DFT results

According to r2SCAN meta-GGA, oxygen-doped GaAlAs2 (P-4m2) with [O_As] = 1.4×10²¹ cm⁻³ (6.25% of that sublattice) (ordered alloy, periodic array of neutral dopants, at the undoped r2SCAN lattice, site symmetry mm2, no spin-orbit coupling) (remark: not checked against measurements; another form is close in energy, and other methods may prefer it) has a height of the zone-center valley above the bottom of the conduction band in the pure host of 0.074 eV and an undoped-host energy of the Γ–M conduction valley 0.94 of the way from Γ toward M, measured from the CBM of 0.303 eV.